Crystal  Symmetry  System  Functional  ΔEf [eV]
hexagonal Mn₂Ge  P6₃/mmc, #194  neutral vacancy on the Mn sublattice, 2c site (1/3, 2/3, 0.25), Mn-rich conditions  r2SCAN  0.36
orthorhombic IrBa₂O₅  Pnma, #62  neutral vacancy on the O sublattice, under oxygen-rich conditions, 8d position at fractional coordinates 0.18, 0.01, 0.62  r2SCAN  2.42
orthorhombic tetraindium triselenide  Pnnm, #58  neutral vacancy on the In sublattice, 4g (0.1, 0.43, 0), indium-rich growth  r²SCAN+rVV10  0.66
rhombohedral GdTlSe₂  R3̄m, #166  neutral vacancy on the Tl sublattice, thallium-rich environment  r²SCAN+rVV10  1.09
Sc2SnO2  I4/mmm  neutral Sn vacancy, Sn-rich  r2SCAN  0.88
LiNbO3-type lithium tantalate  -  neutral vacancy on the Li sublattice, lithium-rich environment  r2SCAN  5.57
rhombohedral Cr₂BaRb₂O₈  R3̄m, #166  neutral vacancy on the Cr sublattice, chromium-rich environment  r2SCAN  10.35
monoclinic WV₂O₈  Cm, #8  neutral vacancy on the O sublattice, 2a site (0.0, 0, 0.62), O-rich conditions  r2SCAN  1.53